Calculated properties

PBEsol run on Rh_5 on single-layer MoS₂, most stable structure located, not reacted with the substrate (remark: the same calculation in r2SCAN+rVV10 missed its lab check; rests on an intact structure that is metastable against reacting with the surface) finished: splitting energy into 3-atom + 2-atom adsorbed clusters = 1.21 eV